Relaxed structures from a DFT study of these cases:
- a 2-atom Mo cluster on bare monoclinic ZrO2(-111)
- a single Mo adatom on bare monoclinic ZrO2(-111)
- a 3-atom Mo cluster on bare monoclinic ZrO2(-111)
- a 4-atom Mo cluster on bare monoclinic ZrO2(-111)
- a 5-atom Mo cluster on bare monoclinic ZrO2(-111)
- a 6-atom Mo cluster on bare monoclinic ZrO2(-111)

They can include metastable forms and reference structures, such as a clean host or a free molecule. Learned potentials proposed many of the starting structures, and made any amorphous part.

A slab (Mo5O72Zr36), relaxed in r2SCAN+rVV10 with the first 36 atoms held:
113
Lattice="11.9703 0 0 -4.9808 11.1149 0 0 0 27.3" pbc="T T F"
O 8.003 3.232 2
O 2.352 6.937 2
O -3.298 10.642 2
O 10.682 0.442 2.446
O 5.032 4.147 2.446
O -0.619 7.852 2.446
O 4.436 0.532 2.537
O -1.214 4.237 2.537
O 5.106 7.942 2.537
O 8.232 0.659 2.926
Zr 9.528 2.347 2.899
O 2.582 4.364 2.926
Zr 3.877 6.052 2.899
O -3.069 8.069 2.926
Zr -1.773 9.757 2.899
O 1.8 2.027 3.142
O 8.12 5.732 3.142
O 2.47 9.437 3.142
Zr 3.832 2.599 3.155
Zr -1.819 6.304 3.155
Zr 4.501 10.009 3.155
Zr 6.307 0.128 3.431
Zr 0.589 0.353 3.428
Zr 0.657 3.833 3.431
Zr 6.909 4.058 3.428
Zr 6.976 7.538 3.431
Zr 1.258 7.762 3.428
O 5.876 2.143 3.948
O 0.226 5.848 3.948
O 6.546 9.553 3.948
O -0.562 2.257 4.149
O 5.758 5.962 4.149
O 0.108 9.667 4.149
O 8.593 3.098 4.498
O 2.943 6.803 4.498
O -2.708 10.508 4.498
O 3.779 2.968 5.138
O -1.904 6.662 5.12
O 4.453 10.365 5.14
O 6.694 0.214 5.509
O 1.044 3.88 5.517
O 7.368 7.63 5.516
O 0.252 0.308 5.747
O 6.571 4.019 5.742
O 0.916 7.735 5.727
Zr 5.534 2.07 6.044
Zr -0.117 5.784 6.054
Zr 6.235 9.47 6.063
O 4.249 0.477 6.196
O -1.385 4.15 6.24
O 4.919 7.891 6.193
Zr -0.272 2.285 6.314
Zr 6.05 6.014 6.282
Zr 0.381 9.714 6.301
Zr 8.622 3.612 6.508
Zr 2.96 7.3 6.503
Zr -2.689 10.999 6.524
O 9.724 1.718 6.57
O 4.112 5.432 6.618
O -1.558 9.151 6.595
Zr 8.462 0.137 6.726
Zr 2.8 3.852 6.748
Zr -2.831 7.555 6.791
O 1.803 1.882 7.125
O 8.089 5.611 7.113
O 2.441 9.309 7.067
O 1.668 5.692 7.23
O 7.279 1.966 7.294
O -4.007 9.408 7.34
O -1.141 6.627 7.567
O 4.572 2.934 7.674
O 5.239 10.359 7.681
O 6.085 6.584 8.307
O -0.292 2.581 8.379
O 0.399 10.26 8.359
O 8.895 3.581 8.617
O 3.305 7.378 8.667
O -2.337 11.02 8.673
O 8.114 0.051 8.848
O 2.471 3.769 8.85
O -3.083 7.549 8.955
Zr 7.703 5.545 9.347
Zr 2.153 9.235 9.253
Zr 1.478 1.828 9.354
Zr 7.657 2.041 9.359
Zr 2.078 5.77 9.401
O 0.883 7.581 9.351
O 0.037 5.056 9.521
Zr -3.629 9.526 9.543
Zr 4.512 3.347 9.64
O 6.541 3.865 9.601
Zr -1.128 6.806 9.678
Zr 5.179 10.713 9.653
O 0.226 0.232 9.761
Zr -1.318 3.428 9.925
Zr 5.133 7.278 9.915
O 6.42 8.989 9.925
O 5.79 1.513 10.022
Zr -0.538 11.036 9.981
O 4.027 5.346 10.201
O 9.516 1.634 10.328
O 3.33 1.798 10.346
O 9.469 5.198 10.435
O 3.971 9.181 10.358
O 6.671 6.377 10.804
O 0.54 2.905 10.934
O 0.987 9.842 10.855
O -2.21 9.982 11.014
Mo 0.476 4.851 11.583
Mo 0.562 7.78 11.604
Mo -1.541 8.38 12.074
Mo -1.692 6.015 12.334
Mo 0.172 6.472 13.606

A slab (Mo5O72Zr36), relaxed in PBEsol with the first 36 atoms held:
113
Lattice="11.9703 0 0 -4.9808 11.1149 0 0 0 27.3" pbc="T T F"
O 8.003 3.232 2
O 2.352 6.937 2
O -3.298 10.642 2
O 10.682 0.442 2.446
O 5.032 4.147 2.446
O -0.619 7.852 2.446
O 4.436 0.532 2.537
O -1.214 4.237 2.537
O 5.106 7.942 2.537
O 8.232 0.659 2.926
Zr 9.528 2.347 2.899
O 2.582 4.364 2.926
Zr 3.877 6.052 2.899
O -3.069 8.069 2.926
Zr -1.773 9.757 2.899
O 1.8 2.027 3.142
O 8.12 5.732 3.142
O 2.47 9.437 3.142
Zr 3.832 2.599 3.155
Zr -1.819 6.304 3.155
Zr 4.501 10.009 3.155
Zr 6.307 0.128 3.431
Zr 0.589 0.353 3.428
Zr 0.657 3.833 3.431
Zr 6.909 4.058 3.428
Zr 6.976 7.538 3.431
Zr 1.258 7.762 3.428
O 5.876 2.143 3.948
O 0.226 5.848 3.948
O 6.546 9.553 3.948
O -0.562 2.257 4.149
O 5.758 5.962 4.149
O 0.108 9.667 4.149
O 8.593 3.098 4.498
O 2.943 6.803 4.498
O -2.708 10.508 4.498
O 3.75 2.929 5.112
O -1.891 6.621 5.145
O 4.447 10.34 5.133
O 6.681 0.18 5.511
O 1.019 3.926 5.495
O 7.365 7.617 5.513
O 0.249 0.288 5.73
O 6.564 4.023 5.71
O 0.919 7.713 5.723
Zr -0.122 5.766 6.033
Zr 6.221 9.47 6.037
Zr 5.536 2.064 6.06
O 4.933 7.883 6.227
O 4.263 0.454 6.28
Zr -0.267 2.282 6.295
O -1.377 4.17 6.295
Zr 6.045 5.987 6.279
Zr 0.394 9.688 6.301
Zr 8.611 3.59 6.519
Zr 2.969 7.312 6.485
Zr -2.685 11.005 6.506
O 9.753 1.71 6.553
O 4.067 5.469 6.556
O -1.589 9.124 6.551
Zr 8.465 0.143 6.729
Zr 2.795 3.849 6.71
Zr -2.853 7.527 6.765
O 1.774 1.889 7.04
O 8.091 5.577 7.087
O 2.47 9.297 7.073
O 7.341 1.993 7.18
O 1.637 5.691 7.279
O -3.989 9.38 7.313
O 4.545 3.108 7.53
O 5.267 10.356 7.645
O -1.059 6.712 7.659
O 6.051 6.437 8.329
O -0.326 2.579 8.355
O 0.359 9.885 8.36
O 3.204 7.346 8.646
O 8.874 3.622 8.706
O -2.404 11.079 8.686
O 8.134 0.005 8.821
O 2.389 3.716 8.821
O -3.199 7.4 8.87
O 5.551 1.419 9.094
Zr 1.348 1.802 9.345
Zr 1.98 5.764 9.341
Zr 2.131 9.192 9.293
Zr 7.596 1.964 9.37
Zr 7.749 5.486 9.381
Zr -3.595 9.444 9.38
Zr 4.379 3.324 9.557
O 6.427 3.821 9.618
Zr -1.121 7.045 9.631
Zr 5.218 10.616 9.628
O 0.251 0.077 9.768
O 0.029 5.221 9.77
O 0.916 7.557 9.836
Zr -0.518 11.034 9.846
Zr 5.102 7.197 9.893
O 6.454 8.839 9.862
Zr -1.209 3.534 9.985
O 3.831 5.362 10.198
O -1.743 9.02 10.25
O 9.705 1.482 10.338
O 3.997 9.098 10.332
O 3.336 1.769 10.502
O -2.363 5.53 10.514
O 0.412 2.701 10.797
O 1.174 10.274 10.824
O 6.544 6.203 10.863
Mo 6.623 3.485 11.635
Mo 8.736 2.459 11.944
Mo 6.378 0.826 12.028
Mo 4.574 1.902 12.231
Mo 8.904 4.589 12.227

A slab (Mo5O72Zr36), relaxed in rev-vdW-DF2 with the first 36 atoms held:
113
Lattice="11.9703 0 0 -4.9808 11.1149 0 0 0 27.3" pbc="T T F"
O 8.003 3.232 2
O 2.352 6.937 2
O -3.298 10.642 2
O 10.682 0.442 2.446
O 5.032 4.147 2.446
O -0.619 7.852 2.446
O 4.436 0.532 2.537
O -1.214 4.237 2.537
O 5.106 7.942 2.537
O 8.232 0.659 2.926
Zr 9.528 2.347 2.899
O 2.582 4.364 2.926
Zr 3.877 6.052 2.899
O -3.069 8.069 2.926
Zr -1.773 9.757 2.899
O 1.8 2.027 3.142
O 8.12 5.732 3.142
O 2.47 9.437 3.142
Zr 3.832 2.599 3.155
Zr -1.819 6.304 3.155
Zr 4.501 10.009 3.155
Zr 6.307 0.128 3.431
Zr 0.589 0.353 3.428
Zr 0.657 3.833 3.431
Zr 6.909 4.058 3.428
Zr 6.976 7.538 3.431
Zr 1.258 7.762 3.428
O 5.876 2.143 3.948
O 0.226 5.848 3.948
O 6.546 9.553 3.948
O -0.562 2.257 4.149
O 5.758 5.962 4.149
O 0.108 9.667 4.149
O 8.593 3.098 4.498
O 2.943 6.803 4.498
O -2.708 10.508 4.498
O 3.746 2.926 5.128
O 4.442 10.344 5.149
O -1.894 6.622 5.161
O 6.688 0.181 5.526
O 1.024 3.927 5.511
O 7.369 7.616 5.529
O 6.562 4.019 5.73
O 0.913 7.71 5.744
O 0.243 0.286 5.752
Zr 5.54 2.068 6.078
Zr -0.121 5.769 6.056
Zr 6.219 9.473 6.059
O 4.264 0.454 6.31
Zr -0.268 2.282 6.324
O -1.38 4.168 6.325
Zr 6.043 5.985 6.307
O 4.931 7.88 6.251
Zr 0.392 9.688 6.329
Zr 8.607 3.58 6.543
Zr 2.965 7.305 6.506
Zr -2.688 10.999 6.528
O 9.748 1.705 6.572
O 4.063 5.46 6.567
O -1.593 9.118 6.564
Zr 2.794 3.835 6.74
Zr 8.459 0.133 6.765
Zr -2.855 7.517 6.794
O 1.779 1.885 7.069
O 8.093 5.57 7.122
O 2.468 9.293 7.103
O 7.33 1.99 7.234
O 1.631 5.683 7.319
O -3.998 9.373 7.351
O 4.553 3.095 7.576
O -1.052 6.711 7.702
O 5.271 10.352 7.69
O -0.335 2.557 8.401
O 6.036 6.408 8.377
O 0.347 9.866 8.406
O 3.204 7.336 8.684
O -2.402 11.068 8.721
O 8.875 3.617 8.76
O 2.393 3.701 8.87
O -3.198 7.393 8.918
O 3.144 11.108 8.875
O 5.547 1.405 9.179
Zr 1.347 1.795 9.407
Zr 7.594 1.956 9.444
Zr 7.748 5.481 9.439
Zr 1.978 5.75 9.397
Zr 2.126 9.182 9.352
Zr -3.602 9.436 9.434
Zr 4.384 3.3 9.618
O 6.426 3.816 9.699
Zr -1.123 7.034 9.691
Zr 5.211 10.606 9.687
O 0.25 0.069 9.847
O 0.021 5.204 9.802
O 0.919 7.543 9.919
O 6.446 8.825 9.905
Zr -0.534 11.006 9.92
Zr -1.22 3.522 10.048
Zr 5.093 7.184 9.959
O 3.827 5.35 10.277
O -1.751 9.021 10.332
O 9.697 1.472 10.401
O 3.985 9.086 10.415
O 3.324 1.748 10.572
O -2.365 5.524 10.589
O 0.41 2.689 10.87
O 6.555 6.209 10.931
O 1.169 10.251 10.895
Mo 6.62 3.467 11.742
Mo 6.371 0.798 12.136
Mo 8.749 2.453 12.053
Mo 4.556 1.879 12.338
Mo 8.903 4.591 12.34

A slab (Mo5O72Zr36), relaxed in PBEsol with the first 36 atoms held:
113
Lattice="11.9703 0 0 -4.9808 11.1149 0 0 0 27.3" pbc="T T F"
O 8.003 3.232 2
O 2.352 6.937 2
O -3.298 10.642 2
O 10.682 0.442 2.446
O 5.032 4.147 2.446
O -0.619 7.852 2.446
O 4.436 0.532 2.537
O -1.214 4.237 2.537
O 5.106 7.942 2.537
O 8.232 0.659 2.926
Zr 9.528 2.347 2.899
O 2.582 4.364 2.926
Zr 3.877 6.052 2.899
O -3.069 8.069 2.926
Zr -1.773 9.757 2.899
O 1.8 2.027 3.142
O 8.12 5.732 3.142
O 2.47 9.437 3.142
Zr 3.832 2.599 3.155
Zr -1.819 6.304 3.155
Zr 4.501 10.009 3.155
Zr 6.307 0.128 3.431
Zr 0.589 0.353 3.428
Zr 0.657 3.833 3.431
Zr 6.909 4.058 3.428
Zr 6.976 7.538 3.431
Zr 1.258 7.762 3.428
O 5.876 2.143 3.948
O 0.226 5.848 3.948
O 6.546 9.553 3.948
O -0.562 2.257 4.149
O 5.758 5.962 4.149
O 0.108 9.667 4.149
O 8.593 3.098 4.498
O 2.943 6.803 4.498
O -2.708 10.508 4.498
O 3.764 2.935 5.135
O -1.885 6.655 5.124
O 4.443 10.345 5.135
O 6.686 0.209 5.5
O 1.032 3.891 5.513
O 7.359 7.629 5.507
O 0.254 0.308 5.722
O 6.562 4 5.729
O 0.905 7.725 5.716
Zr 5.531 2.061 6.03
Zr 6.209 9.466 6.038
Zr -0.106 5.774 6.053
O 4.245 0.464 6.208
O 4.937 7.879 6.23
Zr -0.275 2.285 6.288
O -1.391 4.161 6.25
Zr 6.051 6 6.298
Zr 0.388 9.699 6.277
Zr 8.605 3.6 6.492
Zr 2.959 7.293 6.507
Zr -2.69 11.017 6.503
O 9.719 1.718 6.55
O 4.091 5.426 6.573
O -1.564 9.15 6.612
Zr 8.455 0.134 6.73
Zr 2.801 3.861 6.753
Zr -2.842 7.533 6.752
O 2.442 9.296 7.046
O 1.763 1.884 7.119
O 8.097 5.594 7.051
O 1.666 5.709 7.213
O 7.284 1.954 7.285
O -4.004 9.4 7.293
O 4.578 2.935 7.643
O -1.135 6.653 7.614
O 5.261 10.401 7.653
O 6.01 6.354 8.33
O 0.457 10.234 8.319
O -0.329 2.607 8.351
O 8.85 3.599 8.613
O 3.348 7.465 8.671
O -2.414 11.052 8.662
O 8.126 0.021 8.834
O 2.476 3.743 8.822
O -3.223 7.45 8.857
Zr 7.68 5.495 9.331
Zr 2.168 9.234 9.271
Zr 1.446 1.875 9.364
Zr 7.65 2.022 9.354
Zr 2.085 5.797 9.421
O 0.798 7.621 9.401
Zr -3.626 9.475 9.364
O 0.007 5.157 9.517
Zr 4.515 3.23 9.624
Zr -1.224 6.925 9.644
Zr 5.231 10.788 9.624
O 6.549 3.785 9.72
O 0.261 0.216 9.814
Zr -1.316 3.552 9.823
O 6.39 8.977 9.82
O 5.769 1.418 9.918
Zr -0.575 10.902 9.874
Zr 5.161 7.282 9.984
O 4.095 5.194 10.25
O 3.292 1.705 10.348
O 9.541 1.668 10.254
O -2.399 5.364 10.298
O -1.801 9.072 10.258
O 3.988 9.409 10.573
O 6.72 6.387 10.797
O 0.391 2.976 10.885
O 0.812 9.807 10.893
Mo 0.863 4.945 11.536
Mo 1.126 7.795 11.531
Mo 3.222 8.218 12.066
Mo 3.205 5.825 12.215
Mo 1.436 6.19 13.519

A slab (Mo5O72Zr36), relaxed in rev-vdW-DF2 with the first 36 atoms held:
113
Lattice="11.9703 0 0 -4.9808 11.1149 0 0 0 27.3" pbc="T T F"
O 8.003 3.232 2
O 2.352 6.937 2
O -3.298 10.642 2
O 10.682 0.442 2.446
O 5.032 4.147 2.446
O -0.619 7.852 2.446
O 4.436 0.532 2.537
O -1.214 4.237 2.537
O 5.106 7.942 2.537
O 8.232 0.659 2.926
Zr 9.528 2.347 2.899
O 2.582 4.364 2.926
Zr 3.877 6.052 2.899
O -3.069 8.069 2.926
Zr -1.773 9.757 2.899
O 1.8 2.027 3.142
O 8.12 5.732 3.142
O 2.47 9.437 3.142
Zr 3.832 2.599 3.155
Zr -1.819 6.304 3.155
Zr 4.501 10.009 3.155
Zr 6.307 0.128 3.431
Zr 0.589 0.353 3.428
Zr 0.657 3.833 3.431
Zr 6.909 4.058 3.428
Zr 6.976 7.538 3.431
Zr 1.258 7.762 3.428
O 5.876 2.143 3.948
O 0.226 5.848 3.948
O 6.546 9.553 3.948
O -0.562 2.257 4.149
O 5.758 5.962 4.149
O 0.108 9.667 4.149
O 8.593 3.098 4.498
O 2.943 6.803 4.498
O -2.708 10.508 4.498
O -1.886 6.66 5.139
O 3.761 2.943 5.151
O 4.438 10.345 5.151
O 6.693 0.211 5.515
O 1.039 3.894 5.528
O 7.365 7.631 5.522
O 0.25 0.305 5.743
O 0.904 7.723 5.739
O 6.557 3.999 5.751
Zr 5.532 2.065 6.052
Zr -0.105 5.777 6.076
Zr 6.211 9.471 6.059
O 4.244 0.464 6.226
Zr -0.275 2.285 6.313
O -1.391 4.16 6.271
Zr 6.051 6 6.325
O 4.934 7.879 6.259
Zr 0.389 9.699 6.304
Zr 8.603 3.595 6.514
Zr 2.957 7.287 6.531
Zr -2.692 11.013 6.526
O 9.717 1.713 6.566
O 4.089 5.422 6.598
O -1.564 9.145 6.634
Zr 8.453 0.125 6.759
Zr 2.796 3.85 6.787
Zr -2.844 7.524 6.781
O 1.767 1.883 7.144
O 8.101 5.59 7.078
O 2.443 9.292 7.082
O 7.276 1.95 7.324
O 1.658 5.705 7.265
O -4.01 9.395 7.332
O 4.581 2.922 7.691
O -1.131 6.642 7.658
O 5.268 10.399 7.694
O -0.337 2.588 8.394
O 6.01 6.346 8.373
O 0.446 10.226 8.364
O 8.858 3.594 8.648
O 3.348 7.461 8.725
O -2.413 11.049 8.701
O 8.127 0.017 8.879
O 2.473 3.737 8.876
O -3.224 7.44 8.904
Zr 2.164 9.232 9.332
Zr 1.444 1.868 9.427
Zr 7.649 2.017 9.409
Zr 7.686 5.494 9.388
Zr -3.631 9.468 9.418
Zr 2.081 5.792 9.487
O 0.794 7.619 9.469
O 0.008 5.146 9.587
Zr 4.514 3.228 9.682
Zr -1.223 6.922 9.703
Zr 5.23 10.782 9.681
O 6.55 3.783 9.783
O 0.263 0.204 9.891
Zr -1.32 3.538 9.885
O 6.382 8.962 9.864
Zr -0.579 10.897 9.941
O 5.769 1.411 9.977
Zr 5.152 7.266 10.049
O 9.532 1.665 10.332
O 4.093 5.197 10.313
O -1.807 9.065 10.335
O 3.287 1.701 10.43
O -2.401 5.355 10.38
O 3.982 9.412 10.641
O 6.73 6.385 10.867
O 0.389 2.948 10.951
O 0.825 9.819 10.962
Mo 0.869 4.931 11.635
Mo 1.138 7.788 11.631
Mo 3.241 8.217 12.163
Mo 3.209 5.8 12.334
Mo 1.436 6.181 13.636

A slab (Mo6O72Zr36, net moment 2 μB), relaxed in r2SCAN+rVV10 with the first 36 atoms held:
114
Lattice="11.9703 0 0 -4.9808 11.1149 0 0 0 27.3" pbc="T T F"
O 8.003 3.232 2
O 2.352 6.937 2
O -3.298 10.642 2
O 10.682 0.442 2.446
O 5.032 4.147 2.446
O -0.619 7.852 2.446
O 4.436 0.532 2.537
O -1.214 4.237 2.537
O 5.106 7.942 2.537
O 8.232 0.659 2.926
Zr 9.528 2.347 2.899
O 2.582 4.364 2.926
Zr 3.877 6.052 2.899
O -3.069 8.069 2.926
Zr -1.773 9.757 2.899
O 1.8 2.027 3.142
O 8.12 5.732 3.142
O 2.47 9.437 3.142
Zr 3.832 2.599 3.155
Zr -1.819 6.304 3.155
Zr 4.501 10.009 3.155
Zr 6.307 0.128 3.431
Zr 0.589 0.353 3.428
Zr 0.657 3.833 3.431
Zr 6.909 4.058 3.428
Zr 6.976 7.538 3.431
Zr 1.258 7.762 3.428
O 5.876 2.143 3.948
O 0.226 5.848 3.948
O 6.546 9.553 3.948
O -0.562 2.257 4.149
O 5.758 5.962 4.149
O 0.108 9.667 4.149
O 8.593 3.098 4.498
O 2.943 6.803 4.498
O -2.708 10.508 4.498
O 3.783 2.984 5.144
O -1.871 6.678 5.135
O 4.454 10.406 5.128
O 6.708 0.229 5.518
O 1.05 3.929 5.512
O 7.364 7.61 5.51
O 0.239 0.323 5.724
O 6.565 4.022 5.732
O 0.916 7.714 5.755
O 4.257 0.48 6.147
Zr 5.538 2.071 6.052
Zr -0.112 5.777 6.052
Zr 6.216 9.488 6.065
O -1.412 4.17 6.15
O 4.913 7.872 6.155
Zr -0.275 2.295 6.295
Zr 6.034 6.018 6.286
Zr 0.402 9.721 6.312
Zr 8.62 3.622 6.486
Zr 2.972 7.323 6.513
Zr -2.685 11.035 6.493
O 4.102 5.431 6.646
O -1.536 9.141 6.64
O 9.751 1.744 6.677
Zr 8.473 0.117 6.763
Zr 2.802 3.834 6.76
Zr -2.838 7.565 6.764
O 1.783 1.919 7.052
O 8.07 5.61 7.081
O 2.462 9.307 7.071
O -3.977 9.402 7.222
O 7.3 2.016 7.299
O 1.657 5.681 7.317
O 4.541 2.904 7.698
O -1.125 6.554 7.662
O 5.161 10.256 7.656
O -0.184 2.957 8.296
O 6.099 6.613 8.344
O 0.46 10.265 8.312
O 2.734 0.069 8.595
O 8.909 3.745 8.654
O 3.299 7.354 8.661
O 8.126 0.119 8.885
O 2.485 3.745 8.902
O -3.154 7.49 8.872
O 0.147 0.273 9.049
Zr 1.468 1.798 9.315
Zr 7.659 2.124 9.35
Zr 7.782 5.587 9.273
Zr 2.048 5.78 9.379
Zr 2.112 9.3 9.36
Zr -3.511 9.631 9.355
O 6.515 3.963 9.551
O 0.941 7.58 9.599
Zr 4.505 3.354 9.676
Zr -1.059 7.001 9.678
Zr 5.196 10.822 9.685
Zr -1.221 3.585 9.848
Zr 5.067 7.336 9.915
O 5.756 1.638 9.965
O 0.146 5.222 9.967
O 6.494 9.021 9.958
Zr -0.484 11.039 9.981
O -1.491 9.039 10.082
O 9.531 1.786 10.241
O 3.928 5.415 10.287
O 4.015 9.188 10.304
O -2.382 5.413 10.488
O 3.271 1.835 10.602
O 1.08 10.13 10.809
O 0.2 2.555 10.856
O 6.643 6.311 10.872
Mo -2.384 8.759 11.898
Mo 7.282 9.384 11.868
Mo 2.245 0.387 12.058
Mo 0.19 0.889 12.091
Mo -2.354 6.433 12.379
Mo 7.51 7.04 12.531

A slab (Mo6O72Zr36), relaxed in r2SCAN+rVV10 with the first 36 atoms held:
114
Lattice="11.9703 0 0 -4.9808 11.1149 0 0 0 27.3" pbc="T T F"
O 8.003 3.232 2
O 2.352 6.937 2
O -3.298 10.642 2
O 10.682 0.442 2.446
O 5.032 4.147 2.446
O -0.619 7.852 2.446
O 4.436 0.532 2.537
O -1.214 4.237 2.537
O 5.106 7.942 2.537
O 8.232 0.659 2.926
Zr 9.528 2.347 2.899
O 2.582 4.364 2.926
Zr 3.877 6.052 2.899
O -3.069 8.069 2.926
Zr -1.773 9.757 2.899
O 1.8 2.027 3.142
O 8.12 5.732 3.142
O 2.47 9.437 3.142
Zr 3.832 2.599 3.155
Zr -1.819 6.304 3.155
Zr 4.501 10.009 3.155
Zr 6.307 0.128 3.431
Zr 0.589 0.353 3.428
Zr 0.657 3.833 3.431
Zr 6.909 4.058 3.428
Zr 6.976 7.538 3.431
Zr 1.258 7.762 3.428
O 5.876 2.143 3.948
O 0.226 5.848 3.948
O 6.546 9.553 3.948
O -0.562 2.257 4.149
O 5.758 5.962 4.149
O 0.108 9.667 4.149
O 8.593 3.098 4.498
O 2.943 6.803 4.498
O -2.708 10.508 4.498
O 3.76 2.953 5.141
O -1.881 6.662 5.123
O 4.439 10.346 5.146
O 6.693 0.211 5.514
O 1.042 3.888 5.515
O 7.352 7.629 5.511
O 0.25 0.309 5.727
O 6.567 4.002 5.742
O 0.904 7.722 5.726
Zr 5.525 2.075 6.047
Zr -0.083 5.766 6.055
Zr 6.201 9.477 6.053
O 4.255 0.461 6.21
Zr -0.279 2.284 6.294
O -1.379 4.161 6.257
Zr 6.051 5.988 6.299
O 4.932 7.883 6.286
Zr 0.396 9.696 6.294
Zr 8.622 3.595 6.499
Zr 2.942 7.283 6.53
Zr -2.677 11.023 6.499
O 9.723 1.716 6.577
O 4.102 5.428 6.6
O -1.566 9.15 6.621
Zr -2.855 7.538 6.731
Zr 8.442 0.116 6.761
Zr 2.798 3.862 6.803
O 1.762 1.888 7.111
O 8.143 5.583 7.056
O 2.44 9.294 7.078
O 1.661 5.694 7.237
O 7.298 1.972 7.312
O -3.999 9.414 7.294
O 4.544 2.911 7.647
O -1.128 6.67 7.605
O 5.257 10.403 7.677
O 6.13 6.373 8.314
O 0.426 10.184 8.345
O -0.304 2.618 8.377
O 8.902 3.646 8.658
O 3.266 7.41 8.702
O -2.416 11.099 8.672
O 8.125 0.016 8.873
O 2.458 3.698 8.912
O -3.2 7.463 8.854
Zr 1.456 1.827 9.334
Zr 7.687 2.033 9.383
Zr 7.748 5.508 9.352
Zr 2.092 9.213 9.391
Zr -3.616 9.496 9.361
O 0.798 7.6 9.506
O -0.001 5.184 9.571
Zr 2.04 5.785 9.604
Zr -1.168 6.986 9.576
Zr 4.585 3.223 9.673
O 6.606 3.824 9.744
O 6.404 8.974 9.743
Zr 5.207 10.783 9.66
O 0.253 0.192 9.823
Zr 5.098 7.366 9.809
O 5.779 1.459 9.873
Zr -1.253 3.604 9.864
O 4.197 5.266 10.008
Zr -0.511 10.876 9.956
O 9.554 1.668 10.284
O -1.764 9.08 10.266
O -2.368 5.448 10.384
O 3.296 1.621 10.525
O 3.999 9.315 10.579
O 0.331 2.788 10.916
O 6.687 6.424 10.886
O 1.003 9.997 10.867
Mo 3.881 5.142 12.031
Mo 1.814 6.354 12.24
Mo 3.849 7.886 12.22
Mo 1.454 3.832 12.295
Mo 3.284 2.758 12.383
Mo 5.656 6.641 12.635

A slab (Mo6O72Zr36), relaxed in r2SCAN+rVV10 with the first 36 atoms held:
114
Lattice="11.9703 0 0 -4.9808 11.1149 0 0 0 27.3" pbc="T T F"
O 8.003 3.232 2
O 2.352 6.937 2
O -3.298 10.642 2
O 10.682 0.442 2.446
O 5.032 4.147 2.446
O -0.619 7.852 2.446
O 4.436 0.532 2.537
O -1.214 4.237 2.537
O 5.106 7.942 2.537
O 8.232 0.659 2.926
Zr 9.528 2.347 2.899
O 2.582 4.364 2.926
Zr 3.877 6.052 2.899
O -3.069 8.069 2.926
Zr -1.773 9.757 2.899
O 1.8 2.027 3.142
O 8.12 5.732 3.142
O 2.47 9.437 3.142
Zr 3.832 2.599 3.155
Zr -1.819 6.304 3.155
Zr 4.501 10.009 3.155
Zr 6.307 0.128 3.431
Zr 0.589 0.353 3.428
Zr 0.657 3.833 3.431
Zr 6.909 4.058 3.428
Zr 6.976 7.538 3.431
Zr 1.258 7.762 3.428
O 5.876 2.143 3.948
O 0.226 5.848 3.948
O 6.546 9.553 3.948
O -0.562 2.257 4.149
O 5.758 5.962 4.149
O 0.108 9.667 4.149
O 8.593 3.098 4.498
O 2.943 6.803 4.498
O -2.708 10.508 4.498
O 3.779 2.944 5.138
O -1.879 6.663 5.143
O 4.431 10.365 5.135
O 6.7 0.218 5.516
O 1.044 3.917 5.508
O 7.353 7.593 5.517
O 0.24 0.32 5.726
O 6.575 4.013 5.736
O 0.912 7.716 5.739
Zr 5.554 2.061 6.047
Zr -0.117 5.775 6.045
Zr 6.204 9.486 6.068
O 4.262 0.474 6.216
O -1.402 4.176 6.186
Zr -0.283 2.289 6.289
Zr 6.044 5.992 6.297
O 4.925 7.87 6.255
Zr 0.398 9.713 6.307
Zr 8.622 3.615 6.513
Zr 2.955 7.315 6.508
Zr -2.685 10.995 6.499
O 9.745 1.74 6.626
O 4.066 5.43 6.559
O -1.546 9.128 6.605
Zr 2.808 3.846 6.731
Zr 8.471 0.114 6.782
Zr -2.856 7.553 6.771
O 1.793 1.882 7.063
O 8.096 5.604 7.118
O 2.43 9.305 7.093
O -3.988 9.398 7.217
O 7.306 1.986 7.309
O 1.63 5.677 7.298
O 5.2 10.353 7.648
O 4.599 2.986 7.66
O -1.079 6.623 7.68
O -0.199 2.874 8.316
O 5.987 6.307 8.359
O 0.381 10.19 8.354
O 3.216 7.311 8.638
O 8.926 3.649 8.659
O -2.324 11.078 8.662
O 2.476 3.755 8.838
O 8.108 0.045 8.908
O -3.164 7.484 8.873
Zr 1.541 1.818 9.269
O 0.155 0.219 9.369
Zr 7.695 2.079 9.384
Zr 7.764 5.572 9.397
Zr 2.002 5.739 9.377
Zr 2.039 9.248 9.392
Zr -3.63 9.55 9.413
Zr 4.555 3.345 9.634
O 6.328 8.826 9.611
Zr -1.132 6.945 9.663
O 0.885 7.532 9.693
Zr 5.121 10.648 9.729
O 6.599 3.902 9.806
O 5.768 1.556 9.862
Zr -1.209 3.49 9.898
Zr 5.002 7.217 9.862
O 0.13 5.157 9.979
Zr -0.521 11.021 9.974
O 9.528 1.705 10.29
O 3.361 1.849 10.337
O 3.878 5.37 10.299
O -2.342 5.41 10.368
O -1.585 8.954 10.372
O 3.91 9.076 10.371
O 1.022 10.115 10.842
O 0.277 2.389 10.859
O 6.703 6.561 10.874
Mo 0.328 0.375 11.637
Mo 7.057 8.586 11.737
Mo -2.811 9.298 12.047
Mo 6.036 10.266 13.225
Mo 1.635 0.081 13.585
Mo 7.751 9.286 14.401
